Calculated properties

CaO(100) on top of Cu<sub>3</sub>TaS<sub>4</sub>(100) | r2SCAN+rVV10 with HSE06 band edges | conduction offset (film less substrate) 1.94 eV
Si(111) on top of cubic C(111) | r2SCAN+rVV10 with HSE06 band edges | conduction offset (film less substrate) -3.25 eV; vs experiment: C on Si: Schottky barrier for electrons = 0.55 eV (lightly doped n-type, diode saturation current)